Computed values

formula & system & theory & remark & result \\
\hline
bare Rh(111) & etch step HF(g) → F (on 3 Rh) + H (on 3 Rh) (HF breaking its H-F bond), 0.99 nm² cell & RPBE//r²SCAN+rVV10 & not checked against measurements; its electronic state is in doubt; r2SCAN+rVV10's magnetism here may be an artefact & E(TS) − E(adsorbed state) 0.70 eV; apparent activation barrier relative to the separated reactants 0.78 eV; reverse barrier 0.60 eV; max_(i<j) (E$_j$ − E$_i$) along the reaction path 0.78 eV \\
clean GaAs(001)-c(4×4)β, strained by +3.0% in its plane & reaction 2 As (top layer) → As2(g) + a dimer vacancy (desorption of a group V dimer) at the two atoms of one dimer (bare As and bare As), at the center dimer of a dimer block, 1.35 nm² supercell & r²SCAN+rVV10 & not checked against measurements; for the first to leave a perfect terrace; no saddle was found & activation barrier 4.38 eV \\